Q: What does PBEsol give for orthorhombic IrCuAl2 (Cmme) (at a pressure of 6 GPa)?
A: The volume is 12.9 Å³ per atom.

Task: estimate the PBEsol result for Ag3RuF7 (Cm).
Answer: largest spin moment on one atom 1.193 μB